Calculated properties

* W<sub>2</sub>Pt<sub>2</sub>AlCu (space group P4mm), m/n superlattice, m = 1, n = 1: DFT (r2SCAN) formation energy -0.27 eV/atom
* La<sub>2</sub>MgPb (space group Fm-3m): AM05 volume 30.2 Å³/atom
* LuOBr, isolated sheet: HSE06+D3 lattice constant a 3.752 Å, mean distance to the nearest neighbour 2.452 Å, height between the outermost atoms 6.600 Å
* Cs<sub>2</sub>SnGeCl<sub>2</sub>Br<sub>4</sub> (space group Cm), m/n superlattice, m = 1, n = 1: hybrid DFT (HSE06) calculated band gap 0.77 eV
* Nb<sub>4</sub>Co<sub>4</sub>InGa (space group P4/m), m/n superlattice, m = 1, n = 1: DFT (PBEsol) formation energy -0.23 eV/atom
* Ti<sub>4</sub>In (space group Immm): DFT (PBEsol) formation energy -0.09 eV/atom
* Rb2Pt3Se2S2 (space group Fmm2), 1 + 1 superlattice: DFT (r2SCAN) density 6.795 g/cm³, mean distance to the nearest neighbour 2.666 Å, lattice constant a 6.496 Å, lattice constant b 11.12 Å, lattice constant c 13.24 Å, mean distance from S to its 3 nearest neighbours 2.358 Å
* VNi<sub>3</sub> (space group Pmmn): PET-OMat-S (machine-learned potential) elastic Debye temperature 483.7 K